DFT results

Crystal  Symmetry  Case  Method  Result
Pt3Hf2Mg2 (10-11)  R-3m  7.8 Å film  r²SCAN+D3(BJ)-ATM  calculated band gap 0.00 eV
InAuY  P31m  neutral gold vacancy (next to 6 In and 3 Y), 27-atom cell  r2SCAN  density of states within about 0.4 eV of the Fermi level 0.438 states/eV per atom